First-principles data

Formula; Symmetry; Method; DOS at the Fermi level [per eV per atom]
Ag₉Ca₂Ba; R-3m; r2SCAN; 0.35
ordered LaIn₀.₅Ga₀.₅; Fm-3m; r2SCAN; 0.43
Mo₂N (dimolybdenum nitride); Pbcn; r2SCAN; 0.62
Al₆Ir₅La₃; Pmmn; r2SCAN; 0.49
Au₃Ni₂Ti₃; P-62m; r2SCAN; 0.65
RaYbAgSe3; Cmcm; r²SCAN+rVV10; 0.46
Nd3Co4Sn13; Pm-3n; r2SCAN; 0.36
Gd3Os2O10; P-1; r2SCAN; 0.20